O$_{6}$TlUW (Imma) by r2SCAN+U -> energy above the hull (EAH) 48 meV per atom, crystal density 7.67 g/cc
PrScSi (I4/mmm) by r2SCAN -> mean net atomic charge of Pr from Bader analysis 1.24 e, mean net atomic charge of Sc from Bader analysis 1.08 e, mean net atomic charge of Si from Bader analysis -2.25 e
C13H13BrCuN2O2 (P-1) by r2SCAN+rVV10 shifted to the HSE06 gap -> static index of refraction (electronic only) 1.96, high-frequency dielectric constant 3.83, RI at 589 nm 2.14, Δn (long-wavelength limit) 0.624, optical anisotropy Δn (589 nm) 0.928, threshold energy for direct absorption of 1 per micrometer 2.60 eV
Cs3Pr2TmS6 (C2/m) by r2SCAN+rVV10 -> energy separation ΔE to the next valence band 0.00 eV
Ge2ON2 (Cmc21) by r2SCAN shifted to the HSE06 gap -> threshold energy for direct absorption of 1 per micrometer 4.69 eV, calculated absorption threshold measured from the band-gap energy 0.26 eV, threshold energy for direct absorption of 10 per micrometer 5.71 eV, α at 589 nm (direct transitions only) 0.00 per μm, ideal solar cell efficiency η (thickness L = 0.5 μm, direct absorption) 0.0 %
Na2LiAsBr6 (R3) by r2SCAN+rVV10 shifted to the HSE06 gap -> threshold energy for direct absorption of 1 per micrometer 4.08 eV, calculated absorption threshold measured from the band-gap energy 0.07 eV, threshold energy for direct absorption of 10 per micrometer 4.08 eV, α at 589 nm (direct transitions only) 0.00 per μm, ideal solar cell efficiency η (thickness L = 0.5 μm, direct absorption) 0.0 %
CuPdRhTi (F$\bar{4}$3m) by r2SCAN -> bare plasma frequency ω$_{pl}$ 3.43 eV, rms electron group velocity at E$_{F}$ 4.06 ×10⁵ m/s, ρλ 18.3 ×10⁻¹⁶ Ω m²
KMo$_{2}$O$_{8}$Tl (P$\bar{3}$m1) by r2SCAN -> m$_{n}$* parallel to the (001) plane 5.4 mₑ
CrMn$_{2}$Ti (P4/mmm) by r2SCAN -> d ln M/d ln V 1.12, K 79.0 GPa
K2CuMgBr5 (Cmc21) by r2SCAN+rVV10 -> effective mass of electrons along the crystallographic a axis 0.29 mₑ, c-axis electron effective mass 0.35 mₑ, electron mass parallel to the b-axis 0.38 mₑ
Y2Zn3Si (Pmc21) by r2SCAN -> perceptual lightness L* 78, a* coordinate in CIELAB color space -1, CIELAB yellow-blue coordinate b* 9, metric chroma C*$_{ab}$ 9
Al$_{2}$Cu$_{4}$Zn$_{3}$ (P$\bar{3}$m1) by r2SCAN -> V/N 12.8 Å³/atom